Computed values

Crystal; Symmetry; Functional; Remark; Energy of mixing from Ti2MoNi and Ti2MoCo in the P4/mmm structure [meV/atom]
NiCoMo2Ti4; I4/mmm; LDA (VWN); doubtful: it includes the strain energy of another functional's geometry; -5.400